Computed values

Q: What does OFR2 give for Bi substituting for Mn (site 1 of 2) in MgCuMn3O8 (C2/m) (1 in 6)?
A: The average DOS within approximately ±0.4 eV of the Fermi level is 0.294 states/eV per atom, the spin polarization around the Fermi energy is 15.85 %, the M<sub>tot</sub> per cell is 15.19 Bohr magnetons and the largest atomic spin magnetic moment is 2.643 Bohr magnetons.

Task: estimate the DFT (r2SCAN) result for rhombohedral O9 Pb1 Ti8 (R3m) (intermediate pair configuration).
Answer: average DOS within approximately ±0.4 eV of the Fermi level 0.289 states/eV per atom and pair binding energy (negative = bound) -0.829 eV

Q: What does hybrid DFT (HSE06) give for a neutral C vacancy (site 1 of 2) in Hf4C3Sb (P63/mmc) (48-atom cell)?
A: The average DOS within approximately ±0.4 eV of the Fermi level is 0.302 states/eV per atom.

Task: estimate the DFT (r2SCAN) result for fcc Ag (remark: doubtful).
Answer: average DOS within approximately ±0.4 eV of the Fermi level 0.286 states/eV per atom

Task: estimate the rVV10 result for a neutral Ti-on-Hf antisite (site 1 of 2) in Hf2Zr2TiSe10 (P3m1) (45-atom cell).
Answer: average DOS within approximately ±0.4 eV of the Fermi level 0.259 states/eV per atom

Task: estimate the DFT (r2SCAN) result for monoclinic ordered YSn<sub>0.75</sub>Si<sub>1.25</sub> (C2).
Answer: average DOS within approximately ±0.4 eV of the Fermi level 0.380 states/eV per atom

Q: What does HISS give for the neutral C<sub>i</sub> defect in tetragonal Pd5 Sc1 Te1 (P4/mmm) (28-site supercell)?
A: The average DOS within approximately ±0.4 eV of the Fermi level is 0.303 states/eV per atom.

Task: estimate the hybrid DFT (HSE06) result for the neutral Co<sub>Ru</sub> defect (site 1 of 4) in orthorhombic Al8 Co1 Ru7 (Cmmm) (32-site supercell).
Answer: average DOS within approximately ±0.4 eV of the Fermi level 0.488 states/eV per atom

Task: estimate the r²SCAN+rVV10 result for gamma-BeCu.
Answer: average DOS within approximately ±0.4 eV of the Fermi level 0.247 states/eV per atom

Task: estimate the hybrid DFT (HSE06) result for monoclinic Cu6 Ga6 Y1 (C2/m).
Answer: average DOS within approximately ±0.4 eV of the Fermi level 0.202 states/eV per atom

Q: What does DFT (r2SCAN) give for the neutral V<sub>Ca</sub> defect (next to 4 Ca and 12 Pd) in triclinic Ca3 Mg1 Pd8 (P1) (36-site supercell)?
A: The average DOS within approximately ±0.4 eV of the Fermi level is 0.498 states/eV per atom.

Q: What does DFT (PBEsol) give for the neutral V<sub>Sb</sub> defect (next to 10 Ti) in monoclinic Pd1 Sb5 Ti10 (C2) (32-site supercell)?
A: The average DOS within approximately ±0.4 eV of the Fermi level is 1.121 states/eV per atom.

Task: estimate the DFT-LDA result for the Ca<sub>La</sub> defect (next to 12 La) in cubic La7 Zr1 (Fm-3m) (1 out of 28).
Answer: average DOS within approximately ±0.4 eV of the Fermi level 1.628 states/eV per atom

Task: estimate the DFT (r2SCAN) result for tetragonal Mg5 Sr1 Y4 (P4/mmm).
Answer: average DOS within approximately ±0.4 eV of the Fermi level 0.937 states/eV per atom

Q: What does OFR2 give for orthorhombic Ag4 Zn3 (Cmmm)?
A: The average DOS within approximately ±0.4 eV of the Fermi level is 0.335 states/eV per atom.

Q: What does MS-PBEl give for orthorhombic In1 Sn1 (Pmmn)?
A: The average DOS within approximately ±0.4 eV of the Fermi level is 0.469 states/eV per atom.

Q: What does DFT (PBEsol) give for the Cu<sub>Zn</sub> defect in orthorhombic N1 Ti3 Zn1 (Cmcm) (Cu doping level: 16.7%)?
A: The average DOS within approximately ±0.4 eV of the Fermi level is 0.720 states/eV per atom.

Q: What does DFT-LDA give for tetragonal Hf1 Ni9 Si2 (P4/mmm)?
A: The average DOS within approximately ±0.4 eV of the Fermi level is 0.567 states/eV per atom.

Q: What does DFT (PBEsol) give for the Se<sub>Cu</sub> defect in tetragonal Al2 Cu1 O4 (I4<sub>1</sub>/amd) (1 out of 4)?
A: The average DOS within approximately ±0.4 eV of the Fermi level is 0.401 states/eV per atom, the spin polarization around the Fermi energy is -45.80 %, the M<sub>tot</sub> per cell is 1 Bohr magnetons and the largest atomic spin magnetic moment is 0.310 Bohr magnetons.

Q: What does r²SCAN+SOC give for tetragonal ordered LaAg<sub>2</sub>In<sub>0.5</sub>Ga<sub>1.5</sub> (P-4m2)?
A: The average DOS within approximately ±0.4 eV of the Fermi level is 0.567 states/eV per atom.

Task: estimate the DFT (PBEsol) result for a neutral P vacancy (9-fold site) in TiCr6P4 (P-6m2) (33-atom cell).
Answer: average DOS within approximately ±0.4 eV of the Fermi level 0.990 states/eV per atom, spin polarization around the Fermi energy 0.14 %, M<sub>tot</sub> per cell 1.182 Bohr magnetons and largest atomic spin magnetic moment 0.389 Bohr magnetons

Task: estimate the DFT (PBEsol) result for the neutral V<sub>Nb</sub> defect (site 2 of 7) in monoclinic ordered Ta<sub>0.125</sub>Nb<sub>0.875</sub>As<sub>0.25</sub>P<sub>0.75</sub> (Cm) (32-site supercell).
Answer: average DOS within approximately ±0.4 eV of the Fermi level 0.457 states/eV per atom

Q: What does r²SCAN+SOC give for triclinic Au13 Cu2 (P-1)?
A: The average DOS within approximately ±0.4 eV of the Fermi level is 0.291 states/eV per atom.

Q: What does DFT (r2SCAN) give for the Mo<sub>Bi</sub> defect (site 2 of 3) in monoclinic Bi2 Sc3 Se1 (C2/m) (1 out of 12)?
A: The average DOS within approximately ±0.4 eV of the Fermi level is 0.323 states/eV per atom.

Task: estimate the r²SCAN+SOC result for the Au<sub>Ag</sub> defect in tetragonal Ag1 Si1 Sr1 (I-4m2) (1 out of 10).
Answer: average DOS within approximately ±0.4 eV of the Fermi level 0.512 states/eV per atom

Q: What does AM05 give for hexagonal Al3 Nb2 Rh1 (P6<sub>3</sub>/mmc)?
A: The average DOS within approximately ±0.4 eV of the Fermi level is 0.598 states/eV per atom.

Task: estimate the hybrid DFT (HSE06) result for Y substituting for La in LaRh2PtB (P2/m) (1 in 6).
Answer: average DOS within approximately ±0.4 eV of the Fermi level 0.138 states/eV per atom

Task: estimate the DFT (r2SCAN) result for the Ga<sub>Pt</sub> defect (site 2 of 5) in tetragonal Nb1 Pt12 Zn3 (P4/mmm) (1 out of 24).
Answer: average DOS within approximately ±0.4 eV of the Fermi level 0.574 states/eV per atom

Q: What does DFT (PBEsol) give for the Ge<sub>Si</sub> defect in hexagonal Pt1 Si3 Y2 (P6/mmm) (1 out of 12)?
A: The average DOS within approximately ±0.4 eV of the Fermi level is 0.333 states/eV per atom.

Q: What does DFT-LDA give for the Ag<sub>Bi</sub> defect in rhombohedral Bi (1 out of 32)?
A: The average DOS within approximately ±0.4 eV of the Fermi level is 0.312 states/eV per atom.

Q: What does DFT (PBEsol) give for the neutral V<sub>Y</sub> defect in a sheet of Cl2 Ge1 Y2 (45-site supercell)?
A: The average DOS within approximately ±0.4 eV of the Fermi level is 0.253 states/eV per atom.

Task: estimate the DFT (r2SCAN) result for hexagonal La5 O1 Sn3 (P6<sub>3</sub>/mcm).
Answer: average DOS within approximately ±0.4 eV of the Fermi level 0.535 states/eV per atom